Computed values

With r2SCAN, we obtain for Mo$_2$N (dimolybdenum nitride) (Pbcn, No. 60) a colour CIELAB (L*) of 80, a colour CIELAB (a*) of 2, a colour CIELAB (b*) of 2 and a colour CIELAB (C*) of 3.

Calculations on MgPt$_2$Cu (Cmmm, No. 65) with r2SCAN yield a colour CIELAB (L*) of 80, a colour CIELAB (a*) of 1, a colour CIELAB (b*) of 0.00 and a colour CIELAB (C*) of 1.

With r2SCAN, we obtain for BaLaRu$_2$Ge$_2$ (P4mm, No. 99) a colour CIELAB (L*) of 72, a colour CIELAB (a*) of -1, a colour CIELAB (b*) of 4 and a colour CIELAB (C*) of 4.

With r2SCAN, we obtain for Fe$_7$Zn (I4/mmm, No. 139) a colour CIELAB (L*) of 77, a colour CIELAB (a*) of 2, a colour CIELAB (b*) of 2 and a colour CIELAB (C*) of 3.

Calculations on ZrNiCu (Cmcm) with r2SCAN yield a colour CIELAB (L*) of 78, a colour CIELAB (a*) of 0.00, a colour CIELAB (b*) of 0.00 and a colour CIELAB (C*) of 0.00.

With r2SCAN, we obtain for Sc$_3$RuZn$_2$ (Cmmm, No. 65) a colour CIELAB (L*) of 76, a colour CIELAB (a*) of -2, a colour CIELAB (b*) of 2 and a colour CIELAB (C*) of 2.

Calculations on MgPd$_3$Al$_2$ (P4/mmm, No. 123) with r2SCAN yield a colour CIELAB (L*) of 83, a colour CIELAB (a*) of 4, a colour CIELAB (b*) of 33 and a colour CIELAB (C*) of 33.

Calculations on ErNiSi2 (Cmcm) with r2SCAN yield a colour CIELAB (L*) of 75, a colour CIELAB (a*) of -2, a colour CIELAB (b*) of 3 and a colour CIELAB (C*) of 4.